First-principles data

Within hybrid DFT (HSE06), an oxygen–gallium divacancy (V_O–V_Ga) in GaInO4Zn (space group P2/m, No. 10) (Ga and Zn ordered in rows, charge 0, spin 1/2, on the O site with 2 Ga and 2 Zn at a mean 1.99 Å, about C1 symmetry, nucleus: In with 6 O at 2.10 to 2.26 Å, 4.75 Å from the atom with the most spin) is found to have a quadrupole coupling eQVzz/h of ¹¹⁵In of 198 MHz, a field-gradient asymmetry η of 0.58 and a net spin on the atom (in its Voronoi cell) of 0.000 electrons.
A F–F defect pair (F_i–F_O) in c-In2O3 (charge +1, spin 1/2, about C1 symmetry, nucleus: In with 5 O at 2.10 to 2.23 Å and 1 F at 2.16 Å, 2.23 Å from the atom with the most spin) was studied in DD-PBE0 on HSE06 geometries, where its quadrupole coupling eQVzz/h of ¹¹⁵In equals 243 MHz and its net spin on the atom (in its Voronoi cell) equals 0.001 electrons.